Computed values

r2SCAN meta-GGA run on CuB3S4 (space group C2/m), (110) surface finished: surface energy σ = 0.63 J/m^2
r²SCAN+rVV10 run on (310)-oriented HgSnSe₃ surface (space group C222, no. 21) finished: surface energy σ = 0.45 J/m^2
r2SCAN meta-GGA run on (112)-oriented Cs₂PbGe surface (space group I4̄c2, no. 120) (remark: may be polar) finished: surface energy σ = 0.21 J/m^2
r2SCAN meta-GGA run on (001)-oriented TbReCo surface (space group Imma, no. 74) finished: surface energy σ = 2.11 J/m^2
r²SCAN+rVV10 run on (100)-oriented AlGe₃Sb surface (space group Pnma, no. 62) finished: surface energy σ = 0.80 J/m^2
r2SCAN meta-GGA run on δ-NiIn (space group Pm-3m), (221) surface, no spin finished: surface energy σ = 1.19 J/m^2
r2SCAN meta-GGA run on FeN (iron mononitride) (space group P6₃mc, no. 186), (0001)-oriented surface (remark: may be polar) finished: surface energy σ = 1.70 J/m^2
r2SCAN meta-GGA run on (101̄1)-oriented Pb₄La₄Ti₇O₂₄ surface (space group P3̄, no. 147) finished: surface energy σ = 1.01 J/m^2
r2SCAN meta-GGA run on MnFe3Ga (space group P21/m), (100) surface finished: surface energy σ = 1.90 J/m^2
r2SCAN meta-GGA run on (100)-oriented Cu₂CdGeSe₂S₂ surface (space group C2, no. 5) (remark: may be polar) finished: surface energy σ = 0.89 J/m^2
r2SCAN meta-GGA run on (211)-oriented WTc₄Si₃ surface (space group I4/mcm, no. 140) finished: surface energy σ = 2.31 J/m^2
r2SCAN meta-GGA run on (011̄2)-oriented Sc₃ZrTc₈ surface (space group P3m1, no. 156) finished: surface energy σ = 2.49 J/m^2
r2SCAN meta-GGA run on (100)-oriented La₂ScAlO₆ surface (space group P2₁/c, no. 14) finished: surface energy σ = 1.41 J/m^2
r2SCAN meta-GGA run on (213̄0)-oriented β-silicon nitride surface finished: surface energy σ = 2.44 J/m^2 [observed: Si3N4 (phase not stated): mean surface energy = 1.8 J/m² (clean powder)]
r2SCAN meta-GGA run on (010)-oriented Cu₂InAlSe₃S surface (space group P1, no. 1) finished: surface energy σ = 0.45 J/m^2
r2SCAN meta-GGA run on (111)-oriented OsSi₂S₂ surface (space group P2₁/c, no. 14) finished: surface energy σ = 1.19 J/m^2
r²SCAN+rVV10 run on (0001)-oriented RbPd₂Te₃ surface (space group R3̄m, no. 166) finished: surface energy σ = 0.21 J/m^2
r²SCAN+rVV10 run on (101̄1)-oriented CsK₈Br surface (space group P3m1, no. 156) finished: surface energy σ = 0.15 J/m^2
r2SCAN meta-GGA run on MgSi7C7 (space group P3m1), (11-20) surface finished: surface energy σ = 2.87 J/m^2
r2SCAN meta-GGA run on (110)-oriented Fe₈Co₃Pt surface (space group I4/mmm, no. 139) finished: surface energy σ = 2.67 J/m^2
r²SCAN+rVV10 run on ScBr₃ (scandium bromide) (space group R3̄, no. 148), (0001)-oriented surface finished: surface energy σ = 0.10 J/m^2
r2SCAN meta-GGA run on (213̄1)-oriented Rb₃Mo₂N₅ surface (space group R3̄c, no. 167) (remark: perhaps lowered by a distortion) finished: surface energy σ = 0.65 J/m^2
r2SCAN meta-GGA run on PtGa (space group P63/mmc), (11-20) surface finished: surface energy σ = 1.27 J/m^2
r2SCAN meta-GGA run on (110)-oriented Ta₂W₃Si₁₀ surface (space group I4/mmm, no. 139) finished: surface energy σ = 2.40 J/m^2